First-principles data

r2SCAN+rVV10 run on the Wulff shape of non-polar orthorhombic (Pbcn) ZrO2, with water at a chemical potential of -1.0 eV from a free molecule's energy at 0 K, built from the faces (001), (010), (011), (100), (101), (110), (111) (remark: not checked against measurements; the Pbcn crystal isn't quite a minimum) finished: area share of the (011) faces = 9 %